Computed values

[r2SCAN on r2SCAN+rVV10 geometries] clean (110)-oriented NiAl surface, surface Ni atom (bonded to 6 Al and 4 Ni, and to C of the adsorbate; 0.1 Å below the adsorbate-free surface's top heavy atom; one of 2 alike) beside reacted ZnMe2 (split into CH3Zn (on Al and Ni) and CH3 (on Al and Ni)), θ = 1.08 nm⁻² (remark: other products may be lower): ground-state QTAIM charge of Ni = -1.29 e, Bader charge of Ni with the core hole (hole charge included) = -0.52 e